1. rutile TiO2 with 1 Ce for Ti in 16 formula units, stress-free, space group Fmm2, the ideal rutile cell's axes a ≤ b, single domain at 0 K and fixed strain: LDA (remark: the same calculation in r2SCAN+rVV10 missed its lab check; the rutile cell can't hold a distortion that may lower it; a very soft mode makes the permittivity uncertain along one axis; functionals disagree over twofold along one direction; functionals disagree on how polar it is; the cell is polar, so this may be a frozen ferroelectric's response; its symmetry isn't settled; undoped rutile TiO2 comes out much too soft) lower bound on the mean static permittivity 1100, lower bound on the static permittivity along a 1000, lower bound on the static permittivity along b 1000, static permittivity along c 2830